Calculated properties

| Compound | Symmetry | Theory | Result |
|---|---|---|---|
| LaMg3Sn2 | C2/m | r2SCAN | unscreened free-electron (Drude) plasma energy 2.79 eV; lowest unscreened intraband plasma energy over electric-field directions 2.30 eV; lowest plasmon energy ħω_pl 12.22 eV; α_s (opaque sample) 43 %; daylight transmittance of a 10 nm film 18 %; energy width ΔE of the hyperbolic window 0.00 eV |
| CaMg5In2 | Immm | r2SCAN | unscreened free-electron (Drude) plasma energy 4.77 eV; lowest unscreened intraband plasma energy over electric-field directions 3.43 eV; lowest plasmon energy ħω_pl 11.07 eV; negative of the ratio of the real to the imaginary part of the permittivity at 633 nm 0.52; α_s (opaque sample) 28 %; daylight transmittance of a 10 nm film 15 % |
| AuHfZr | P4/mmm, tetragonal | r2SCAN | unscreened free-electron (Drude) plasma energy 3.53 eV; lowest unscreened intraband plasma energy over electric-field directions 3.07 eV; lowest plasmon energy ħω_pl 13.36 eV; α_s (opaque sample) 43 %; daylight transmittance of a 10 nm film 21 %; energy width ΔE of the hyperbolic window 0.00 eV |
| Ir₃Rh₃W₂ | P-6m2, hexagonal | r2SCAN | unscreened free-electron (Drude) plasma energy 4.41 eV; lowest unscreened intraband plasma energy over electric-field directions 4.20 eV; α_s (opaque sample) 38 %; daylight transmittance of a 10 nm film 9 %; energy width ΔE of the hyperbolic window 0.00 eV; absorptive part ε_2 of the interband dielectric function averaged from 800 to 2500 nm 39 |
| CuFeHf₂ | Fm-3m, cubic | r2SCAN | unscreened free-electron (Drude) plasma energy 4.41 eV; lowest plasmon energy ħω_pl 15.64 eV; negative of the ratio of the real to the imaginary part of the permittivity at 633 nm 0.01; α_s (opaque sample) 44 %; daylight transmittance of a 10 nm film 30 %; absorptive part ε_2 of the interband dielectric function averaged from 800 to 2500 nm 30 |
| ZnSc6S5 | C2/m | r2SCAN | unscreened free-electron (Drude) plasma energy 3.38 eV; lowest unscreened intraband plasma energy over electric-field directions 3.29 eV; lowest plasmon energy ħω_pl 18.74 eV; negative of the ratio of the real to the imaginary part of the permittivity at 633 nm 0.51; α_s (opaque sample) 45 %; daylight transmittance of a 10 nm film 43 % |
| AlErGe | Cmcm, orthorhombic | r2SCAN | unscreened free-electron (Drude) plasma energy 4.32 eV; lowest unscreened intraband plasma energy over electric-field directions 3.48 eV; lowest plasmon energy ħω_pl 15.82 eV; α_s (opaque sample) 45 %; daylight transmittance of a 10 nm film 21 %; energy width ΔE of the hyperbolic window 0.00 eV |
| Y2CoIn | P4/mmm | r2SCAN | unscreened free-electron (Drude) plasma energy 3.91 eV; lowest unscreened intraband plasma energy over electric-field directions 2.96 eV; lowest plasmon energy ħω_pl 12.53 eV; α_s (opaque sample) 49 %; daylight transmittance of a 10 nm film 25 %; energy width ΔE of the hyperbolic window 0.00 eV |
| Al₄Au₃Ba₂Si | P-4m2, tetragonal | r2SCAN | unscreened free-electron (Drude) plasma energy 4.02 eV; lowest unscreened intraband plasma energy over electric-field directions 2.21 eV; lowest plasmon energy ħω_pl 11.63 eV; negative of the ratio of the real to the imaginary part of the permittivity at 633 nm 0.27; α_s (opaque sample) 38 %; daylight transmittance of a 10 nm film 28 % |
| SrPtAuSb2 | P21/m | r2SCAN | unscreened free-electron (Drude) plasma energy 3.83 eV; lowest unscreened intraband plasma energy over electric-field directions 2.82 eV; lowest plasmon energy ħω_pl 12.71 eV; negative of the ratio of the real to the imaginary part of the permittivity at 633 nm 0.00; α_s (opaque sample) 45 %; daylight transmittance of a 10 nm film 35 % |
| RuPdGa2 | P4/mmm | r2SCAN | unscreened free-electron (Drude) plasma energy 5.28 eV; lowest unscreened intraband plasma energy over electric-field directions 5.15 eV; lowest plasmon energy ħω_pl 19.19 eV; α_s (opaque sample) 47 %; daylight transmittance of a 10 nm film 31 %; energy width ΔE of the hyperbolic window 0.00 eV |
| AlY₂Zn | Fm-3m, cubic | r2SCAN | unscreened free-electron (Drude) plasma energy 3.51 eV; lowest plasmon energy ħω_pl 13.01 eV; α_s (opaque sample) 46 %; daylight transmittance of a 10 nm film 20 %; absorptive part ε_2 of the interband dielectric function averaged from 800 to 2500 nm 19 |
| ScTe₄ | P4/mcc, tetragonal | r2SCAN+rVV10 | unscreened free-electron (Drude) plasma energy 2.99 eV; lowest unscreened intraband plasma energy over electric-field directions 0.76 eV; lowest plasmon energy ħω_pl 16.72 eV; α_s (opaque sample) 55 %; daylight transmittance of a 10 nm film 25 %; energy width ΔE of the hyperbolic window 0.19 eV |
| Mg2Rh5CuSi2 | P4/mbm | r2SCAN | unscreened free-electron (Drude) plasma energy 3.38 eV; lowest unscreened intraband plasma energy over electric-field directions 2.62 eV; lowest plasmon energy ħω_pl 19.35 eV; negative of the ratio of the real to the imaginary part of the permittivity at 633 nm 0.16; α_s (opaque sample) 42 %; daylight transmittance of a 10 nm film 31 % |
| ScHf2ZnN | P4/mmm | r2SCAN | unscreened free-electron (Drude) plasma energy 4.03 eV; lowest plasmon energy ħω_pl 10.23 eV; α_s (opaque sample) 50 %; daylight transmittance of a 10 nm film 23 %; energy width ΔE of the hyperbolic window 0.00 eV; absorptive part ε_2 of the interband dielectric function averaged from 800 to 2500 nm 8.9 |
| CaMg₂Zn₉ | R-3m, rhombohedral | r2SCAN | unscreened free-electron (Drude) plasma energy 5.19 eV; lowest unscreened intraband plasma energy over electric-field directions 5.14 eV; lowest plasmon energy ħω_pl 11.83 eV; negative of the ratio of the real to the imaginary part of the permittivity at 633 nm 0.28; α_s (opaque sample) 27 %; daylight transmittance of a 10 nm film 11 % |
| CCoSc | C2/m, monoclinic | r2SCAN | unscreened free-electron (Drude) plasma energy 3.32 eV; lowest unscreened intraband plasma energy over electric-field directions 2.26 eV; lowest plasmon energy ħω_pl 10.64 eV; α_s (opaque sample) 47 %; daylight transmittance of a 10 nm film 25 %; energy width ΔE of the hyperbolic window 0.00 eV |
| Co₂Ti₃Zr₄ | C2/m, monoclinic | r2SCAN | unscreened free-electron (Drude) plasma energy 2.58 eV; lowest unscreened intraband plasma energy over electric-field directions 1.98 eV; lowest plasmon energy ħω_pl 16.35 eV; negative of the ratio of the real to the imaginary part of the permittivity at 633 nm 0.02; α_s (opaque sample) 39 %; daylight transmittance of a 10 nm film 19 % |
| Mg₆Sr₂Zn | C2/m, monoclinic | r2SCAN | unscreened free-electron (Drude) plasma energy 4.16 eV; lowest unscreened intraband plasma energy over electric-field directions 3.90 eV; lowest plasmon energy ħω_pl 9.98 eV; negative of the ratio of the real to the imaginary part of the permittivity at 633 nm 1.3; α_s (opaque sample) 23 %; daylight transmittance of a 10 nm film 34 % |
| Au₂YZn₂ | I4/mmm, tetragonal | r2SCAN | unscreened free-electron (Drude) plasma energy 6.50 eV; lowest unscreened intraband plasma energy over electric-field directions 5.91 eV; lowest plasmon energy ħω_pl 11.32 eV; negative of the ratio of the real to the imaginary part of the permittivity at 633 nm 1.5; α_s (opaque sample) 30 %; daylight transmittance of a 10 nm film 44 % |
| Ag₂Ca₂Ge | C2/c, monoclinic | r2SCAN | unscreened free-electron (Drude) plasma energy 2.10 eV; lowest unscreened intraband plasma energy over electric-field directions 1.62 eV; lowest plasmon energy ħω_pl 11.25 eV; negative of the ratio of the real to the imaginary part of the permittivity at 633 nm 0.24; α_s (opaque sample) 42 %; daylight transmittance of a 10 nm film 26 % |
| Ru₃Sc₂Si | P6₃/mmc, hexagonal | r2SCAN | unscreened free-electron (Drude) plasma energy 3.15 eV; lowest plasmon energy ħω_pl 18.37 eV; α_s (opaque sample) 37 %; daylight transmittance of a 10 nm film 16 %; energy width ΔE of the hyperbolic window 0.00 eV; absorptive part ε_2 of the interband dielectric function averaged from 800 to 2500 nm 55 |
| Cu5AlP | P4/mmm | r2SCAN | unscreened free-electron (Drude) plasma energy 6.46 eV; lowest plasmon energy ħω_pl 16.76 eV; negative of the ratio of the real to the imaginary part of the permittivity at 633 nm 0.38; α_s (opaque sample) 35 %; daylight transmittance of a 10 nm film 34 %; energy width ΔE of the hyperbolic window 0.00 eV |
| B₂CoSc | Pnma, orthorhombic | r2SCAN | unscreened free-electron (Drude) plasma energy 1.86 eV; lowest unscreened intraband plasma energy over electric-field directions 1.53 eV; lowest plasmon energy ħω_pl 10.72 eV; α_s (opaque sample) 48 %; daylight transmittance of a 10 nm film 25 %; energy width ΔE of the hyperbolic window 0.00 eV |